Formula  Space group  Theory  Enthalpy of formation [eV per atom]
ScCuCoGa  F-43m  GGA-PBEsol  -0.36